DFT results

Re3V2ScC4 (space group P6_3/mmc, no. 194), along: 0 0 1
functional: r²SCAN
σ_ideal (tension ∥ c): 58.4 GPa
tensile strain at maximum stress: 15 %

MoS3 (space group R-3)
functional: rev-vdW-DF2
volumetric mass density: 3.93 g/cm^3
ΔE vs. competing phases: 365 meV per atom

MoOsScZnBa4O12 (space group P6_3mc, no. 186)
functional: r2SCAN+U+rVV10
bulk elastic modulus: 134 GPa

Ni4LiO8 (space group F-43m, no. 216), double counting: following, bands: pbesol, kelvin: 600
functional: PBEsol+DMFT at 600 K, paramagnetic
gap in the paramagnetic DMFT spectral function: 0.0 eV
correlation-induced mass enhancement calculated with DMFT: 1.39
DMFT Sommerfeld coefficient per mole of formula units: 27.3 mJ/(mol K²)
DMFT long-time local moment along one axis in the paramagnetic state, maximum over sites: 0.26 μB
max. local √⟨m_z²⟩ (DMFT): 1.23 μB

SrMg3In (space group Fm-3m)
functional: r²SCAN
E_form: -0.21 eV/atom

Fe4MnRaO8 (space group P31c, no. 159)
functional: r2SCAN+U
net magnetic moment μ: 0.00 μ_B/atom

ZrB3 (space group P-3m1)
functional: r²SCAN
E_form: -0.67 eV/atom

LiNi3O6 (space group C2/m)
functional: r2SCAN+U+rVV10
shear modulus μ: 54 GPa
Young's modulus E: 135 GPa